DFT results

With PET-MAD-S 1.6 (machine-learned potential), we obtain for an Au2Pt7(0001) slab [P-31m, No. 162] (20.6 Å thick) a γ_surf of 1.54 J/m2.

Calculations on an AgMgBa(1 0 0) slab [P4/nmm, No. 129] (11.7 Å thick) with vdW-DF-cx (remark: doubtful: it includes the strain energy of another functional's geometry) yield a γ_surf of 0.65 J/m2.

With HISS, we obtain for a MnBa2B2O6(0 1 0) slab [C2/m, No. 12] (8.0 Å thick) (remark: not the ground state; doubtful: it includes the strain energy of another functional's geometry) a γ_surf of 0.93 J/m2.

With r²SCAN+rVV10+SOC, we obtain for a silver gallium oxide(0 1 0) slab [Pna21, No. 33] (3.5 Å thick) (remark: doubtful: it includes the strain energy of another functional's geometry) a γ_surf of 1.20 J/m2.

With vdW-DF3-opt1, we obtain for a Ni2TiSi2(1 0 0) slab [P4/nmm, No. 129] (7.1 Å thick) (remark: doubtful: it includes the strain energy of another functional's geometry) a γ_surf of 2.19 J/m2.

With DFT-HSE06, we obtain for the (110) surface of PdZn8 [I4/mmm] (11.5 Å film) (remark: doubtful: it includes the strain energy of another functional's geometry) a γ_surf of 1.07 J/m2.

With r²SCAN+SOC, we obtain for a Ga3Rh4Sc(10-10) slab [R-3m, No. 166] (6.2 Å thick) (remark: doubtful: it includes the strain energy of another functional's geometry) a γ_surf of 1.88 J/m2.

Calculations on an AlRh2Ta(1 0 0) slab [I4/mmm, No. 139] (10.1 Å thick) with mBEEF yield a γ_surf of 2.46 J/m2.